Simulation summary

Q: What does DFT (r2SCAN) give for interstitial O near the interface of monoclinic HfO2(001) on amorphous SiO2 (5.1 Å into the monoclinic HfO2 from interface 2, bonded to 3 Hf + 1 O at charge +2, bonded to 3 Hf at charge -2) (remark: one site in one model; shallow levels aren't counted; the defect moves or rebonds away from this site)?
A: The stable charge state with the Fermi level at the VBM of monoclinic HfO2 is 2 e and the stable charge state at E_F = E_CBM of monoclinic HfO2 is -2 e.